DFT results

PET-MAD-S 1.6 (machine-learned potential) gives Nb₃MoRu₂ (space group No. 65) (+0.75% biaxial strain in the (001) plane) an energy relative to the unstrained cell of 2.198 meV/atom and a mean in-plane stress, positive in tension of 2.855 GPa. HSE06 predicts that CrB-type ScSi (space group Cmcm) (remark: without LO-TO splitting) has a highest zone-center phonon of 400 cm⁻¹. HSE06 predicts that HfPtNiZn (space group No. 44) has a calculated band gap of 0.00 eV. r2SCAN predicts that GdRhH₆ (space group No. 166) has a lowest optical phonon at the zone centre (negative if imaginary) of 69.34 cm⁻¹. r2SCAN gives sodium sulfhydrate (space group No. 87) (-1.2% biaxial strain in the (001) plane) a calculated smallest direct gap of 3.559 eV. LDA predicts that La₄Mg₃Ga (space group No. 166) has a density of states within about 0.2 eV of the Fermi level of 0.953 states/eV per atom. PBEsol gives Ti₃InN₂ (space group No. 194) a phonon-limited resistivity at 300 K of 63.8 μΩ cm. PBEsol gives Cu2HgSnSe2STe (space group Cm) a volume of 24.5 Å³ per atom. PET-OMat-S (machine-learned potential) gives AgSbSn (space group No. 26) a bulk modulus of 55 GPa. PBEsol gives Cu₃AgGe₂Se₂Te₄ (space group No. 1) a volume of 25.4 Å³ per atom. PBEsol+DMFT gives HfTiNbGa (space group Cmm2) a largest lasting moment of a d shell in the paramagnet of 0.162 μB, a largest instantaneous moment of a d shell of 1.746 μB and a mass enhancement of the quasiparticles of 1.112. DD-RSH-CAM predicts that Ba2PtSe (space group R-3m) has a calculated smallest direct gap of 2.260 eV.